Calculated properties

F5FeSc in C2/c by HSE06, on the structure from r2SCAN+U => electronic permittivity 2.26
Na2AgAuSe2 in C2/m by r2SCAN => electronic permittivity 4.82, lowest optical vibration at Γ 41 cm⁻¹, highest vibration at Γ, with the longitudinal shift 254 cm⁻¹
P2STe2 in R-3m by HSE06+D3 => electronic permittivity 43.54, lowest optical vibration at Γ -28 cm⁻¹, highest vibration at Γ, with the longitudinal shift 360 cm⁻¹
MgTiO2F2 in Pc by r2SCANh => electronic permittivity 3.43, lowest optical vibration at Γ 110 cm⁻¹, highest vibration at Γ, with the longitudinal shift 857 cm⁻¹
Mo2O11Ta2 in P-1 by HSEsol => electronic permittivity 4.59, lowest optical vibration at Γ 41 cm⁻¹, highest vibration at Γ, with the longitudinal shift 1094 cm⁻¹, mean frequency of the polar vibrations 145 cm⁻¹
KLa5O18Ti5 in R3 by PBEsol => electronic permittivity 6.19, lowest optical vibration at Γ 54 cm⁻¹, highest vibration at Γ, with the longitudinal shift 801 cm⁻¹, mean frequency of the polar vibrations 88 cm⁻¹
GeHf3O8 in I-42m by r2SCAN => electronic permittivity 4.52, lowest optical vibration at Γ 89 cm⁻¹, highest vibration at Γ, with the longitudinal shift 795 cm⁻¹, mean frequency of the polar vibrations 168 cm⁻¹
silica (SiO2) in Fdd2 by r2SCAN => electronic permittivity 2.32, lowest optical vibration at Γ 63 cm⁻¹, highest vibration at Γ, with the longitudinal shift 1279 cm⁻¹; vs experimental value: SiO2 (amorphous): electronic permittivity 2.13 (293 K, square of refractive index)